Crystal & Case & Theory & Surface energy [J/m2] \\
\hline
β-tin-type InSb (100) & d$_{slab}$ = 17.9 Å & PBE & 0.31 \\